manganese tantalum sulfide Mn3Ta2S8 (space group Pbam), (110)-oriented surface, terminated by Mn over S, S and Ta by r²SCAN → tensile surface stress averaged over directions 0.0 N/m
scandium tungsten oxide Sc6WO12 (space group R-3), (11-20)-oriented surface, terminated by Sc over O, O, Sc and O by r²SCAN → tensile surface stress averaged over directions 0.3 N/m